Simulation summary

Crystal  Space group  Case  Method  Workfunction [eV]
protactinium dicarbide (001) surface  I4/mmm, #139  slab thickness = 9.1 Å  DFT (PBEsol)  4.5